Al(C2H5)3* → Al(C2H5)2* + C2H5* on the Al/Ni-terminated NiAl(110) surface with 12.8 preadsorbed Al atoms/nm², in-plane cell area 0.94 nm²; harmonic transition-state theory on RPBE//rev-vdW-DF2 (remark: an adsorbed state may be short-lived; no saddle, as the path falls straight to the products; may be too fast, as any rise to the separated fragments isn't counted); log10 of the rate constant of the forward reaction in s⁻¹ at 200 °C 11.8; log10 of the rate constant of the forward reaction in s⁻¹ at 300 °C 11.9; log10 of the rate constant of the forward reaction in s⁻¹ at 400 °C 11.9
breakdown of Co(C2H5)Cl already adsorbed on Al/Co-terminated CoAl(110) into CoCl* and C2H5*; harmonic transition-state theory on rev-vdW-DF2 (remark: this method missed its lab check on barriers; the program warned about an electronic state); log10 of the rate constant of the forward reaction in s⁻¹ at 200 °C 10.3; log10 of the rate constant of the forward reaction in s⁻¹ at 300 °C 10.6; log10 of the rate constant of the forward reaction in s⁻¹ at 400 °C 10.9; base-10 logarithm of the per-site reverse rate constant in s⁻¹ at 300 °C and unit coverages 8.1
HCOO* → HCO* + O* on Ni(111); harmonic transition-state theory on r²SCAN+rVV10//rev-vdW-DF2 (remark: the same calculation in rev-vdW-DF2 missed its lab check on barriers); log10 of the rate constant of the forward reaction in s⁻¹ at 200 °C 1.6; log10 of the rate constant of the forward reaction in s⁻¹ at 300 °C 3.5; log10 of the rate constant of the forward reaction in s⁻¹ at 400 °C 4.8; base-10 logarithm of the per-site reverse rate constant in s⁻¹ at 300 °C and unit coverages 7.5
reaction acac* → CH3C(O)CHC(CH2)O* + H* on Si-terminated PtSi(011) (axes b < a < c), acac: acetylacetonate; harmonic transition-state theory on RPBE//rev-vdW-DF2; log10 of the rate constant of the forward reaction in s⁻¹ at 200 °C 5.5; log10 of the rate constant of the forward reaction in s⁻¹ at 300 °C 6.6; log10 of the rate constant of the forward reaction in s⁻¹ at 400 °C 7.4; base-10 logarithm of the per-site reverse rate constant in s⁻¹ at 300 °C and unit coverages 5.4
the reaction CH2CHCH2* → CH2CHCH* + H* on Ni/Si-terminated NiSi(111); harmonic transition-state theory on r²SCAN+rVV10//rev-vdW-DF2 (remark: the same calculation in rev-vdW-DF2 missed its lab check on barriers; the barrier may be too low, as DFT didn't follow the whole path); log10 of the rate constant of the forward reaction in s⁻¹ at 200 °C 0.8; log10 of the rate constant of the forward reaction in s⁻¹ at 300 °C 3.0; log10 of the rate constant of the forward reaction in s⁻¹ at 400 °C 4.6; base-10 logarithm of the per-site reverse rate constant in s⁻¹ at 300 °C and unit coverages 4.2
elementary step CHC* + * → CH* + C* on Co(0001); harmonic transition-state theory on r²SCAN+rVV10//rev-vdW-DF2 (remark: the same calculation in rev-vdW-DF2 missed its lab check on barriers; its magnetic state may differ from rev-vdW-DF2's); log10 of the rate constant of the forward reaction in s⁻¹ at 200 °C -6.2; log10 of the rate constant of the forward reaction in s⁻¹ at 300 °C -2.9; log10 of the rate constant of the forward reaction in s⁻¹ at 400 °C -0.5; base-10 logarithm of the per-site reverse rate constant in s⁻¹ at 300 °C and unit coverages 7.8
reaction Rh(C2H4)2(acac)* → Rh(CH3C(O)CHC(CH2)O)(C2H4)2* + H* on Rh(211), acac: acetylacetonate; harmonic transition-state theory on RPBE//rev-vdW-DF2; log10 of the rate constant of the forward reaction in s⁻¹ at 200 °C 8.4; log10 of the rate constant of the forward reaction in s⁻¹ at 300 °C 9.1; log10 of the rate constant of the forward reaction in s⁻¹ at 400 °C 9.6; base-10 logarithm of the per-site reverse rate constant in s⁻¹ at 300 °C and unit coverages -0.8; log10 γ at 300 °C, γ = reaction probability per gas-surface collision -10.0
splitting of chemisorbed SiH3F into adsorbed SiH2F and a hydrogen adatom on Si-terminated Mo3Si(110); harmonic transition-state theory on r²SCAN+rVV10//rev-vdW-DF2 (remark: the same calculation in rev-vdW-DF2 missed its lab check on barriers; no saddle was found on the path); log10 of the rate constant of the forward reaction in s⁻¹ at 200 °C 9.1; log10 of the rate constant of the forward reaction in s⁻¹ at 300 °C 9.8; log10 of the rate constant of the forward reaction in s⁻¹ at 400 °C 10.4; log10 γ at 300 °C, γ = reaction probability per gas-surface collision 0.0
reaction Ir(CH2CHCHCH2)(Cp)* + O* → Ir(CH2CHCCH2)(Cp)* + OH* on Ir(111); harmonic transition-state theory on r²SCAN+rVV10//rev-vdW-DF2 (remark: the same calculation in rev-vdW-DF2 missed its lab check on barriers; a lower path, on which other bonds change too, may exist; no saddle was found on the path); log10 of the forward rate constant in s⁻¹ at 200 °C, per site at unit coverages 8.4; log10 of the forward rate constant in s⁻¹ at 300 °C, per site at unit coverages 9.4; log10 of the forward rate constant in s⁻¹ at 400 °C, per site at unit coverages 10.1; base-10 logarithm of the per-site reverse rate constant in s⁻¹ at 300 °C and unit coverages -18.3
*Ta(NH3)Br5 → *Ta(HBr)(NH2)Br4 on ε-TaN(10-11) (N-terminated); harmonic transition-state theory on optB88-vdW//rev-vdW-DF2 (remark: the same calculation in rev-vdW-DF2 missed its lab check on barriers; the path may rise further; only an estimate, as no saddle converged); log10 of the rate constant of the forward reaction in s⁻¹ at 200 °C 4.4; log10 of the rate constant of the forward reaction in s⁻¹ at 300 °C 5.9; log10 of the rate constant of the forward reaction in s⁻¹ at 400 °C 7.0
reaction C2* → 2 C* on Si-terminated TiSi(210) (axes b < c < a); harmonic transition-state theory on optB88-vdW//rev-vdW-DF2 (remark: the same calculation in rev-vdW-DF2 missed its lab check on barriers; the surface itself rearranges; only an estimate, as no saddle converged); log10 of the rate constant of the forward reaction in s⁻¹ at 200 °C -1.2; log10 of the rate constant of the forward reaction in s⁻¹ at 300 °C 1.3; log10 of the rate constant of the forward reaction in s⁻¹ at 400 °C 3.1; base-10 logarithm of the per-site reverse rate constant in s⁻¹ at 300 °C and unit coverages 7.1
dissociation of adsorbed BCl into adsorbed B and Cl on Mo(321); harmonic transition-state theory on RPBE//rev-vdW-DF2; log10 of the rate constant of the forward reaction in s⁻¹ at 200 °C 12.1; log10 of the rate constant of the forward reaction in s⁻¹ at 300 °C 12.1; log10 of the rate constant of the forward reaction in s⁻¹ at 400 °C 12.2; base-10 logarithm of the per-site reverse rate constant in s⁻¹ at 300 °C and unit coverages 5.2